Calculated properties

With DFT (PBE), we obtain for La2NiS4 (space group I4/mmm, No. 139) a magnetization M of 0.14 Bohr magnetons per atom. Calculations on the (110) surface plane of TiCo2Mn (space group Fm-3m, No. 225) (film thickness 6.0 Å) with revPBE (remark: doubtful) yield a magnetization M of 1.00 Bohr magnetons per atom. With DFT (PBE), we obtain for a (001)-oriented film of nickel monohydride (NiH) (roughly 9 Å in thickness, outermost Ni sites occupied by Co) a magnetization M of 0.33 Bohr magnetons per atom. Calculations on MgNiO2 (space group R-3m) with DFT (PBEsol) yield a magnetization M of 0.50 Bohr magnetons per atom. Calculations on HfTiVMoO8 (space group P2, No. 3) with PBE+U yield a magnetization M of 0.22 Bohr magnetons per atom. Calculations on the (0001) surface plane of rhombohedral vanadium trioxide (film thickness 4.7 Å) with RPBE yield a magnetization M of 0.80 Bohr magnetons per atom. Calculations on the (100) surface plane of PdNi2 (space group Immm, No. 71) (film thickness 5.3 Å) with BLYP yield a magnetization M of 0.60 Bohr magnetons per atom. Calculations on the (11-20) surface plane of FePtNi2 (space group P-6m2, No. 187) (film thickness 7.9 Å) with DFT (PBE) yield a magnetization M of 1.14 Bohr magnetons per atom. With DFT (PBE), we obtain for rutile VO2 (space group P42/mnm) a magnetization M of 0.33 Bohr magnetons per atom. Calculations on SnTaVS6 (space group P312) with DFT-LDA yield a magnetization M of 0.09 Bohr magnetons per atom. Calculations on a (0001) film of HfTi3 (about 9 Å thick, with Al for the outermost Hf) with r2SCAN meta-GGA yield a magnetization M of 0.50 Bohr magnetons per atom. Calculations on Sc3Hf2ZrFeTe2 (space group Amm2, No. 38) with r2SCAN meta-GGA (remark: doubtful) yield a magnetization M of 0.18 Bohr magnetons per atom. Calculations on a sheet of CrCl3 (space group P3212) (2 layers) with rev-vdW-DF2 yield a magnetization M of 0.75 Bohr magnetons per atom. With WC, we obtain for the (11-20) surface plane of Mn2SbBi (space group P-6m2, No. 187) (film thickness 6.3 Å) a magnetization M of 1.81 Bohr magnetons per atom. With RPBE, we obtain for a (100)-oriented film of titanium trialuminide (TiAl3) (roughly 10 Å in thickness, outermost Al sites occupied by Ag) a magnetization M of 0.12 Bohr magnetons per atom. With DFT-LDA, we obtain for a (100)-oriented film of NiPt (slab thickness ca. 9 Å, Miller indices {111} in the underlying cubic lattice, Ru substitution at the outermost Pt positions) a magnetization M of 0.46 Bohr magnetons per atom.